Calculated properties

With harmonic transition-state theory on rev-vdW-DF2, we obtain for the reaction Ir(hfac)(CO)2* → Ir(hfac)(CO)* + CO* on Ir(111) precovered with 1.2 hfac per nm² (1.61 nm² cell, hfac: hexafluoroacetylacetonate) (remark: this method missed its lab check on clean surfaces' barriers; may be too fast, as any rise to the separated fragments isn't counted) a log10 of the forward rate coefficient in s⁻¹ at 200 °C of 8.5, a log10 of the forward rate coefficient in s⁻¹ at 300 °C of 9.1, a log10 of the forward rate coefficient in s⁻¹ at 400 °C of 9.6 and a log10 of the reactive sticking coefficient at 300 °C, neglecting site blocking by the layer of 0.0.
With G0W0@ωB97X-D3(BJ)//ωB97X-D3(BJ), we obtain for gaseous FeCp(SiH3)(CO) (name: carbonyl(cyclopentadienyl)(silyl)iron) (remark: not checked against measurements) a binding energy of occupied level 19, counted from the highest, with levels of like energy grouped of 14.3 eV, a binding energy of occupied level 20, counted from the highest, with levels of like energy grouped of 14.3 eV, a binding energy of occupied level 21, counted from the highest, with levels of like energy grouped of 15.5 eV, a binding energy of occupied level 22, counted from the highest, with levels of like energy grouped of 15.5 eV, a binding energy of occupied level 23, counted from the highest, with levels of like energy grouped of 17.2 eV and a binding energy of occupied level 24, counted from the highest, with levels of like energy grouped of 17.9 eV.
With r²SCAN+rVV10, we obtain for the reaction O-H* + O-La(OH)2* → (O)2La(OH)* + H2O (condensation; following O-H* + LaCp3 → O-La(C5H5)2* + CpH and then O-La(C5H5)2* + H2O → O-La(C5H5)(OH)* + CpH and then O-La(C5H5)(OH)* + H2O → O-La(OH)2* + CpH; the grafted La is bonded to one O and two OH of the surface) on hydroxylated α-Al$_{2}$O$_{3}$(0001) surface bearing 15.3 bridging OH per nm² (simulation cell of area 1.37 nm²) (remark: charges from the smooth valence density) an effective Bader charge at the TS geometry of the H atom taking part in the reaction of 0.64 e and an effective Bader charge at the TS geometry of the La atom taking part in the reaction of 2.20 e.
With r²SCAN, we obtain for H in an interstitial position complexed with a Ti dopant on an Al site in AlN (μ$_{tot}$(q = +1) = 1 μB, μ$_{tot}$(q = 0) = 0 μB, q = 0 in a metastable atomic configuration) (remark: one charge is never the lowest (negative U); a lower electronic state was found; such values missed their lab check) a Franck–Condon shift d$_{FC}$ in charge state +1, from the geometry of charge state 0 of 0.98 eV, a Huang–Rhys S of the final charge state +1 after a vertical transition at the geometry of charge state 0 of 21, a ħω_eff, charge state q = +1, along the +1/0 configuration coordinate of 41 meV, a Franck–Condon shift d$_{FC}$ in charge state 0, from the geometry of charge state +1 of 0.79 eV, a Huang–Rhys S of the final charge state 0 after a vertical transition at the geometry of charge state +1 of 15 and a ħω_eff, charge state q = 0, along the +1/0 configuration coordinate of 46 meV.